Calculated properties

Cu<sub>2</sub>ScGaO<sub>4</sub> in P-3m1, 1 + 1 superlattice; PBEsol; static dielectric constant κ 12.0
MoWS<sub>2</sub>Te<sub>2</sub> in P3m1, 1 + 1 superlattice; PBE+D3(BJ); static dielectric constant κ 16.7
ordered Sc<sub>0.5</sub>In<sub>0.5</sub>N in P3m1, 1 + 1 superlattice; PBEsol; static dielectric constant κ 13.0
ordered Al<sub>0.5</sub>Ga<sub>0.5</sub>N in P3m1, 2 + 2 superlattice; PBEsol; static dielectric constant κ 9.5
NaAgCl<sub>2</sub> in Pmmn, 2 + 2 superlattice; PBEsol; static dielectric constant κ 9.1
hexagonal La2O3 in P-3m1; PBE; static dielectric constant κ 30.8; vs experiment: static permittivity = 30 (approximate value)
Ba<sub>2</sub>F<sub>2</sub>BrCl in P2<sub>1</sub>/m, 2 + 2 superlattice; PBEsol; static dielectric constant κ 9.2
InAlGaN3 in Pmm2, 1 + 1 superlattice; PBE (remark: doubtful); static dielectric constant κ 11.4
A-type Y<sub>2</sub>O<sub>3</sub>; PBE; static dielectric constant κ 21.8; vs experiment: Y2O3 (Ia-3): static permittivity = 15 (approximate value)
matlockite-type BaFBr; PBEsol; static dielectric constant κ 9.1
WSeS in P-3m1, 2 + 2 superlattice; r²SCAN+D3(BJ); static dielectric constant κ 11.4
TiSnO<sub>4</sub> in I-4m2, 1 + 1 superlattice; PBEsol; static dielectric constant κ 44.5
AlGaPAs in R3m, 1 + 1 superlattice; PBEsol (remark: doubtful); static dielectric constant κ 12.4
ordered W<sub>0.5</sub>Mo<sub>0.5</sub>S<sub>2</sub> in P-6m2; PBE+D3(BJ); static dielectric constant κ 12.3
Mg<sub>3</sub>AsP in P-3m1, 2 + 2 superlattice; PBEsol; static dielectric constant κ 22.2